First-principles data

clean monoclinic HfO2(-111) surface, surface Hf atom (bonded to 6 O, and to F of the adsorbate; 0.9 Å below the adsorbate-free surface's top heavy atom; one of 3 alike) beside reacted SF4 (split into F3S (on Hf and O) and F (on Hf)), at a coverage of 0.76/nm²
functional: HSE06 ΔSCF on r2SCAN+rVV10 geometries
remark: its lab check passed, but had no case like this; its calibration, in a metal, may not carry over; other products may be lower; less sure for a transition metal in a compound
Hf 4f7/2 core-level binding energy (CLBE, from the surface's pre-adsorption vacuum level, aligned to one measured peak): 21.67 eV